DFT results

PBEsol run on alpha-cristobalite SiO2 (101) surface carrying 4.9 × 10¹⁴ single silanols/cm², band of the Si-O stretch of OH bonded to Si (mixed with the motion of the slab's own bonds; the lower in wavenumber of 2 such; one mode per cell) at the reacting site after the step O-H* + SiMe2(NMe2)2 → O-SiMe(NMe2)2* + CH4, 1.6 nm² cell (remark: not checked against measurements; the product may have lower forms) finished: IR intensity per cell with the field normal to the surface = 26 km/mol
PBEsol run on Si(110) with adsorbed H covering the rest of the surface, band of the Sb-H stretch of SbH2 bonded to Si (2 modes per cell) at the reacting site after the step SbH3(g) → SbH2* + H* (at two bonded surface atoms (bare Si and bare Si)), 1.3 nm² cell (remark: not checked against measurements; the product may have lower forms; rough, from few k-points) finished: in-plane infrared intensity Ix + Iy per cell = 440 km/mol
PBEsol run on β-Si3N4(0001) covered with NH2 (6.0 nm⁻²) and NH (6.0 nm⁻²), band of the antisymmetric Si-N stretch of NH bonded to two Si (mixed with the bend of NH bonded to two Si; motion of the slab's own bonds; 9 modes per cell), 1.5 nm² cell (remark: not checked against measurements; rough, from few k-points) finished: in-plane infrared intensity Ix + Iy per cell = 2800 km/mol
rev-vdW-DF2 run on Ge(111)–H surface, band of the Ge-H stretch of GeH bonded to three Ge (one mode per cell) at the reacting site before the step AsH3(g) + H* → AsH2* + H2(g) (at a surface Ge atom), 1.2 nm² cell (remark: not checked against measurements) finished: IR intensity per cell with the field normal to the surface = 24 km/mol